β-Si3N4(0001) with 6.0 Cl and 6.0 NH per nm², reaction HfCl4 → HfCl4 (which only trades Cl with the surface, and is left with no bond to it), 1.50 nm² cell; ωB97M-V//r²SCAN+rVV10 (remark: r2SCAN+rVV10 missed its lab check on barriers); activation energy from the adsorbed state: 1.70 eV; apparent activation energy relative to the separated reactants: 1.31 eV
disordered RuO2 layer on Ru(0001), with 3.8 OH per nm² (a model of ruthenium's native oxide), reaction C2H3O2* → C2H3O* + O* at a full inhibitor layer of acetic acid (bound by AcOH + OH* → C2H3O2* + H2O; 3.8 per nm²), 1.57 nm² cell; transition-state theory on optB88-vdW//r²SCAN+rVV10 (remark: r2SCAN+rVV10 missed its lab check on layers' densities and losses; a lower path may exist; faster ways of decomposing weren't searched; its electronic state is in doubt; one patch of a glass that a learned potential made; the loss may only thin the layer; the product can fall back, so it assumes a further step that takes 1 s; the products may lie far above their lowest places; with estimated vibrations); log10 of the net rate per site in s⁻¹ at 150 °C, for this reaction in the absence of competing ones: -17.2; log10 of the net rate per site in s⁻¹ at 250 °C, for this reaction in the absence of competing ones: -13.8; log10 of the net rate per site in s⁻¹ at 350 °C, for this reaction in the absence of competing ones: -11.6; log10 of the net rate per site in s⁻¹ at 450 °C, for this reaction in the absence of competing ones: -10.0
W(110) (clean surface), reaction C6H5S* + H2 → PhSH + H* at a full inhibitor layer of benzenethiol (bound by PhSH → C6H5S* + ½ H2; 2.0 per nm²), 1.48 nm² cell; optB88-vdW//r²SCAN+rVV10 (remark: r2SCAN+rVV10 missed its lab check on layers' densities and losses); energy of the adsorbed products relative to the separated reactants: 1.08 eV; net reaction energy with reactants and products at infinite separation: 3.34 eV; ΔE$_{des}$ (gaseous product): 2.26 eV
bare TiN(100) surface, reaction [C4H10Si]H* + Ru(EtCp)2 → [C4H10Si]Ru(EtCp)* + EtCpH (Ru(EtCp)2 = bis(ethylcyclopentadienyl)ruthenium) at a full inhibitor layer of butylsilane (bound by SiH3(nBu) → SiC4H11* + ½ H2; 5.6 per nm²), less one molecule per cell,, 1.78 nm² cell, gas at 10 Pa; transition-state theory on optB88-vdW//r²SCAN+rVV10 (remark: not checked against measurements; from a constrained structure, not a true saddle; other bonds change too; the final products' energy is unknown; with estimated vibrations); log10 of the net rate per site in s⁻¹ at 150 °C, for this reaction in the absence of competing ones: -58.7; log10 of the net rate per site in s⁻¹ at 250 °C, for this reaction in the absence of competing ones: -47.7; log10 of the net rate per site in s⁻¹ at 350 °C, for this reaction in the absence of competing ones: -40.1
aminated m-HfO$_2$(001) with 3.8 bridging NH$_2$/nm² and 3.8 bridging OH/nm², reaction N-H* + Ru(EtCp)2 → N-Ru(EtCp)* + EtCpH (Ru(EtCp)2 = bis(ethylcyclopentadienyl)ruthenium), 1.06 nm² cell, gas at 10 Pa; transition-state theory on rev-vdW-DF2//r²SCAN+rVV10 (remark: this method missed its lab check on sticking probabilities; crowded by its periodic images; the slab has a lower form; with estimated vibrations); log10 of the net rate per site in s⁻¹ at 150 °C, for this reaction in the absence of competing ones: -20.9; log10 of the net rate per site in s⁻¹ at 250 °C, for this reaction in the absence of competing ones: -17.1; log10 of the net rate per site in s⁻¹ at 350 °C, for this reaction in the absence of competing ones: -14.5; log10 of the net rate per site in s⁻¹ at 450 °C, for this reaction in the absence of competing ones: -12.6
Mo(110) with a (2×1) array of threefold-coordinated O adatoms at a coverage of 0.5 ML, reaction [C4H9S]* + Ru(EtCp)2 → EtCp* + [C4H9S]Ru(EtCp) (Ru(EtCp)2 = bis(ethylcyclopentadienyl)ruthenium) at a full inhibitor layer of butanethiol (bound by BuSH → C4H9S* + ½ H2; 5.0 per nm²), less one molecule per cell,, 1.82 nm² cell; r²SCAN+rVV10 (remark: not checked against measurements; the reference layer relaxed to a lower form); net reaction energy with reactants and products at infinite separation: 3.41 eV
bare Cu(111), reaction [C4H9S]* + AlH3(NMe3) → H* + [C4H9S]AlH2(NMe3) (AlH3(NMe3) = trihydrido(trimethylamine)aluminium) at a full inhibitor layer of butanethiol (bound by BuSH → C4H9S* + ½ H2; 6.1 per nm²), less one molecule per cell,, 1.48 nm² cell, gas at 10 Pa; transition-state theory on rev-vdW-DF2//r²SCAN+rVV10 (remark: not checked against measurements; with estimated vibrations); Arrhenius activation energy for product desorption into the gas phase at 250 °C: 1.27 eV; base-10 logarithm of the product desorption rate constant in s⁻¹ at 250 °C: 6.9
amorphous SiO2 with 4.1 OH per nm², reaction O-H* + Mo(MeCp)(CO)2(NO) → O-Mo(CO)2(NO)* + MeCpH (Mo(MeCp)(CO)2(NO) = dicarbonyl(methylcyclopentadienyl)(nitrosyl)molybdenum) at a full inhibitor layer of acetic acid (bound by AcOH + OH* → C2H3O2* + H2O; 3.4 per nm²), 1.45 nm² cell; r²SCAN+rVV10 (remark: not checked against measurements; one patch of a glass that a learned potential made; the slab has a lower form); apparent activation energy relative to the separated reactants: 1.69 eV; activation energy from the adsorbed state: 2.43 eV; change in transition-state energy on inhibition, inhibited minus uninhibited, most favourable site on each surface: 1.07 eV; energy of the adsorbed products relative to the separated reactants: 0.26 eV; net reaction energy with reactants and products at infinite separation: 0.95 eV
Co(0001) (clean surface), H2O adsorbed on a full inhibitor layer of (dimethylamino)trimethylsilane (bound by SiMe3(NMe2) → SiC5H14N* + ½ H2; 2.0 per nm²), 1.47 nm² cell, gas at 10 Pa; transition-state theory on r²SCAN+rVV10 (remark: this method missed its lab check on layers' densities and losses); log10 θ$_{mol}$,eq (fractional, non-reactive) at 250 °C: -6.3
amorphous Al$_2$O$_3$ with 7.2 OH/nm², (cyclopentadienyl)indium adsorbed on a full inhibitor layer of (dimethylamino)trimethylsilane (bound by SiMe3(NMe2) + H* → SiC3H9* + C2H7N; 2.7 per nm²), less one molecule per cell,, 1.11 nm² cell, gas at 10 Pa; transition-state theory on rev-vdW-DF2//r²SCAN+rVV10 (remark: not checked against measurements; one patch of a glass that a learned potential made; the slab has a lower form; with estimated vibrations); log10 θ$_{mol}$,eq (fractional, non-reactive) at 250 °C: -5.6
bare Ru(0001), reaction [C8H17S]* + HfCp(NMe2)3 → NMe2* + [C8H17S]Hf(C5H5)(NMe2)2 (HfCp(NMe2)3 = (cyclopentadienyl)tris(dimethylamido)hafnium) at a full inhibitor layer of 1-octanethiol (bound by OctSH → C8H17S* + ½ H2; 5.7 per nm²), 1.57 nm² cell; r²SCAN+rVV10 (remark: not checked against measurements; from a constrained structure, not a true saddle); apparent activation energy relative to the separated reactants: 9.07 eV; activation energy from the adsorbed state: 9.59 eV
Pt(111) (clean surface), reaction Ru(tmm)(CO)3 → Ru(tmm)(CO)2* + CO* (Ru(tmm)(CO)3 = tricarbonyl(trimethylenemethane)ruthenium) at a full inhibitor layer of 3-hexyne (bound by hexyne → C6H9* + ½ H2; 3.0 per nm²), 1.67 nm² cell; optB88-vdW//r²SCAN+rVV10 (remark: not checked against measurements; a surface atom is drawn up, over an unknown barrier; the inhibitors move aside, over an unknown barrier); energy of the adsorbed products relative to the separated reactants: 1.12 eV
GaN(0001), with OH on three in four of the top Ga atoms and H2O on the rest, reaction O-H* + HfCl4 → O-HfCl3* + HCl, 1.05 nm² cell; r²SCAN+rVV10 (remark: this method missed its lab check on barriers; a lower path may exist; other bonds change too; the polar slab has an unscreened field; the slab has a lower form); apparent activation energy relative to the separated reactants: -1.81 eV; largest barrier from any local minimum along the path: 0.47 eV
rutile SnO$_2$(110) terminated by 4.7 terminal and 4.7 bridging OH groups per nm², MoO2Cl2 adsorbed, 1.29 nm² cell; optB88-vdW//r²SCAN+rVV10 (remark: not checked against measurements; sensitive to the slab's thickness); molecular E$_{ads}$, negative for exothermic adsorption: -0.87 eV